First-principles data

crystal & system & method & remark & result \\
\hline
decomposition of chemisorbed or physisorbed SiFI to surface-bound SiI and F on Ni/Si-terminated NiSi(111) & - & harmonic transition-state theory on RPBE//rev-vdW-DF2 & - & log10 of the backward rate constant in site⁻¹ s⁻¹ at 300 °C and unit coverages -1.7 \\
amorphous Ga2O3 & O atom (bonded to 3 Ga at 1.80 to 2.14 Å) (the higher in coupling of 2 such), defect-free, quenched sample 4 & HSE06 on r²SCAN geometries & such values missed their lab check; a learned potential made the glass & ¹⁷O quadrupole coupling constant (C_Q) 5.60 MHz \\